Calculated properties

Q: What does EAM (force field) give for TiCu₂Al (space group P2/m)?
A: The Hill-averaged shear modulus G_H is 29.51 GPa, the polycrystalline Young's modulus (Hill) is 78.94 GPa, the Hill-averaged Poisson ratio is 0.337, the longitudinal wave velocity of the polycrystalline aggregate is 4.610 km/s, the S-wave velocity of the polycrystalline material is 2.284 km/s and the Debye temperature derived from elastic moduli is 310.7 K.